DFT results

According to transition-state theory on rev-vdW-DF2//r2SCAN+rVV10, thiophene adsorbed on methylated amorphous SiO2 with 2.8 × 10¹⁴ Si-CH3/cm² and 1.4 × 10¹⁴ OH/cm² (SiOCH model) (A = 1.45 nm² per cell) (remark: not checked against measurements; one patch of a glass that a learned potential made; the slab may have a lower form) has a Arrhenius activation energy of molecular desorption (250 °C) of 0.40 eV, a log10 of the rate constant of molecular desorption in s⁻¹ (150 °C) of 11.0, a log10 of the rate constant of molecular desorption in s⁻¹ (250 °C) of 12.0, a log10 of the rate constant of molecular desorption in s⁻¹ (350 °C) of 12.6 and a log10 of the rate constant of molecular desorption in s⁻¹ (450 °C) of 13.0.